| formula | case | method | remark | result |
|---|---|---|---|---|
| bare Ru(0001) | reaction Hf(MeCp)2Me(OMe) → Hf(MeCp)2(OMe)* + Me* (Hf(MeCp)2Me(OMe) = methoxo(methyl)bis(methylcyclopentadienyl)hafnium) at a full inhibitor layer of acetylacetone (enol) (bound by Hacac → C5H7O2* + ½ H2; 2.5 per nm²), 1.57 nm² cell | r2SCAN+rVV10 | not checked against measurements; from a constrained structure, not a true saddle | transition-state energy relative to the separated reactants -0.03 eV; transition-state energy relative to the adsorbed state 0.98 eV; ETS(inhibited) − ETS(uninhibited), each at its best site 1.68 eV |
| amorphous Si₃N₄ surface with 4.3 NH₂ nm⁻² and 4.3 NH nm⁻² | reaction Mo(CO)6 → MoC6O6(NH2)* (in which the surface's Si-N bond parts, with what it took from the surface in brackets) at a full inhibitor layer of acetic acid (bound by AcOH + NH2* → C2H3O2* + NH3; 4.3 per nm²), less one molecule per cell,, surface cell area 1.16 nm² | ωB97M-V//r2SCAN+rVV10 | not checked against measurements; its edge-sharing tetrahedra may be unusually reactive; one patch of a glass that a learned potential made; the slab has a lower form | transition-state energy relative to the separated reactants 1.13 eV; transition-state energy relative to the adsorbed state 1.80 eV; ETS(inhibited) − ETS(uninhibited), each at its best site -0.03 eV; reaction energy to the adsorbed products, relative to the separated reactants -0.52 eV |
| methylated amorphous SiO₂ with 2.8 Si-CH₃/nm² and 1.4 OH/nm² (model of SiOCH) | reaction O-[C3H9Si]* + Ru(acac)2(CO)2 → O-Ru(acac)(CO)2* + [C3H9Si]acac (Ru(acac)2(CO)2 = bis(acetylacetonato)dicarbonylruthenium) at a full inhibitor layer of (dimethylamino)trimethylsilane (bound by SiMe3(NMe2) + H* → SiC3H9* + C2H7N; 0.7 per nm²), surface cell area 1.45 nm² | r2SCAN+rVV10 | not checked against measurements; one patch of a glass that a learned potential made; the slab may have a lower form | transition-state energy relative to the separated reactants 2.40 eV; transition-state energy relative to the adsorbed state 3.36 eV; reaction energy to the adsorbed products, relative to the separated reactants 1.84 eV; ΔEr for non-interacting reactants going to non-interacting products 1.91 eV |
| non-crystalline Al₂O₃ with 7.2 surface OH groups per square nanometer | reaction [C6H5N]H* + MoO2Cl2 → [C6H5N]MoO2Cl* + HCl at a full inhibitor layer of aniline (bound by aniline + OH* → C6H6N* + H2O; 4.5 per nm²), less one molecule per cell,, surface cell area 1.11 nm² | HSE06-D3(BJ)//r2SCAN+rVV10 | not checked against measurements; one patch of a glass that a learned potential made; the slab has a lower form | transition-state energy relative to the separated reactants 0.06 eV; transition-state energy relative to the adsorbed state 0.62 eV; reaction energy to the adsorbed products, relative to the separated reactants -0.41 eV; ΔEr for non-interacting reactants going to non-interacting products -0.21 eV |